w-aluminium nitride, defect pair of a vacancy on the Al sublattice and a substitutional Mg impurity at the Al site (VAl–MgAl), charge -1, spin 3/2, about Cs symmetry, nucleus: Al with 4 N at 1.83 to 1.90 Å, 3.88 Å from the atom with the most spin, mean of 2 alike | DD-PBE0 on HSE06 geometries | ²⁷Al quadrupolar coupling constant -6.64 MHz | Voronoi atomic spin population ρ 0.003 electrons
theta-aluminium oxide, defect pair of a H interstitial and a vacancy on the Al sublattice (H_i–V_Al), charge +1, spin 3/2, on the Al site with 4 O at a mean 1.77 Å, about Cs symmetry, nucleus: Al with 6 O at 1.84 to 1.96 Å, part of the defect, 3.49 Å from the atom with the most spin | PBEsol on HSE06 geometries | ²⁷Al quadrupolar coupling constant -6.86 MHz | Voronoi atomic spin population ρ -0.011 electrons